Formula & Space group & Functional & Remark & Result \\
\hline
Ca4YPt5 & P4/mmm & DFT (r2SCAN) & metallic, and in good metals electrons carry most of the heat & B/G ratio 2.38; longitudinal acoustic velocity 3.63 km s⁻¹; transverse sound velocity 1.88 km s⁻¹; mean sound velocity v$_m$ 2.11 km s⁻¹; Debye temperature 228 K; theoretical minimum κ$_L$ 0.54 W/m-K \\
CrCsFO$_{3}$ & Cc & DFT (r2SCAN) & - & ⟨V$_{Bader}$⟩(Cs) 35.1 Å³; ⟨V$_{Bader}$⟩(Cr) 7.5 Å³; ⟨V$_{Bader}$⟩(O) 18.8 Å³; ⟨V$_{Bader}$⟩(F) 17.7 Å³ \\
MoCrO$_4$ & Cmmm, No. 65 & GW (G0W0@HSE06) & - & computed smallest direct gap 1.32 eV; computed E$_g$^SOC 1.09 eV; abs(E$_{VBM}$↑ − E$_{VBM}$↓) 1.58 eV; CBM splitting between the two spin channels 0.87 eV; QP weight at the VBM 0.77; renormalisation factor Z at the conduction-band minimum 0.77 \\
Ga$_3$Ta$_4$Ti$_2$C$_3$ & C2/c, No. 15 & DFT (r2SCAN) & - & average Bader charge of Ti 1.48 e; average Bader charge of Ta 1.36 e; average Bader charge of Ga -0.78 e; average Bader charge of C -2.02 e \\
Mg$_9$CaSr$_2$ & R$\bar{3}$m, No. 166 & DFT (r2SCAN) & - & atomic volume 29.0 Å3/atom \\
ZnAu$_6$Cu$_5$ & Immm, No. 71 & DFT (r2SCAN) & - & absorption cross section per unit volume of a small sphere in water from 400 to 700 nm 30 μm²/μm³; absorption cross section per unit volume of a small sphere in water from 700 to 1350 nm 0.99 μm²/μm³ \\
UCe$_3$Rb$_4$S$_8$ & R$\bar{3}$m, No. 166 & r2SCAN+rVV10 & - & ⟨V$_{Bader}$⟩(Rb) 28.2 Å³; ⟨V$_{Bader}$⟩(Ce) 20.8 Å³; ⟨V$_{Bader}$⟩(U) 21.9 Å³; ⟨V$_{Bader}$⟩(S) 34.2 Å³ \\
Ba$_2$NiO$_6$H$_6$ & P2$_1$/c, No. 14 & hybrid DFT (HSE06) & - & computed band gap 5.25 eV \\
Au3Bi & Pmmn & DFT (r2SCAN) & - & ε$_2$ at 0.5 eV excluding the intraband (Drude) term 72; ε$_2$ at 0.75 eV excluding the intraband (Drude) term 61; ε$_2$ at 1 eV excluding the intraband (Drude) term 40; ε$_2$ at 1.25 eV excluding the intraband (Drude) term 34; ε$_2$ at 1.5 eV excluding the intraband (Drude) term 28; ε$_2$ at 2 eV excluding the intraband (Drude) term 21 \\
Rb$_3$HBrCl & P2$_1$/m, No. 11 & r2SCAN+rVV10 & - & first-neighbor distance r(Rb–H) 2.83 angstrom; first-neighbor distance r(Rb–Cl) 3.27 angstrom; first-neighbor distance r(Rb–Br) 3.45 angstrom \\
Zn$_2$Ir$_2$CaB & P4/mmm, No. 123 & DFT (r2SCAN) & - & modulus of rigidity (G) 80.2 GPa; elastic modulus 203 GPa; Poisson's ratio σ 0.26; mass per unit volume 9.86 g/cc; K 137 GPa; A^U 1.1 \\
SnTiFe$_2$ & P4/mmm, No. 123 & DFT (r2SCAN) & - & absorption cross section per unit volume of a small sphere in water from 400 to 700 nm 16 μm²/μm³; absorption cross section per unit volume of a small sphere in water from 700 to 1350 nm 5.2 μm²/μm³ \\
CrScCu$_2$O$_4$ & P$\bar{3}$m1, No. 164 & r2SCAN+U & - & second-order elastic constant C$_{11}$ 241 GPa; second-order elastic constant C$_{12}$ 75.0 GPa; second-order elastic constant C$_{13}$ 114 GPa; second-order elastic constant C$_{33}$ 437 GPa; second-order elastic constant C$_{44}$ 24.7 GPa; second-order elastic constant C$_{14}$ -0.4 GPa \\
Ca$_4$Sr$_{11}$ & P4$_2$/mnm, No. 136 & DFT (r2SCAN) & - & shortest Sr–Sr bond length 3.84 angstrom; shortest Ca–Ca bond length 3.85 angstrom; first-neighbor distance r(Sr–Ca) 3.97 angstrom \\
Pd$_2$RuTi$_3$ & P4/mmm, No. 123 & DFT (r2SCAN) & - & enthalpy of formation -0.61 eV atom⁻¹ \\
SnMnCuS$_4$ & Imma, No. 74 & DFT (r2SCAN) & - & unsigned on-site spin magnetic moment (Mn, w/ SOC) 3.89 Bohr magnetons; net μ$_{spin}$ (SOC) 4.00 μB per formula unit \\